tetragonal Sr<sub>2</sub>HoNbO<sub>6</sub> in No. 87 by DFT-HSE06 (remark: without spin-orbit coupling) -> assured HSE06 electron DOS effective mass 2.77 mₑ, minimum vertical separation between the two lowest conduction bands near the CBM (HSE06, up to 5 eV) 0.00 eV